Simulation summary

* Rb$_{12}$O$_{5}$F$_{2}$ (C2/m): r²SCAN+SOC r2SCAN band gap with spin-orbit coupling 1.33 eV